Within DFT-HSE06, the (010) surface of Ag2CdSiSeTe3 (space group Cm) (8.8 Å film) is found to have a computed lowest direct bandgap of 1.641 eV.